| Compound | Symmetry | Theory | Calculated bandgap [eV] |
|---|---|---|---|
| monoclinic Ce1 Pb1 Pd1 S3 | #11 | DFT-r2SCAN | 0.0 |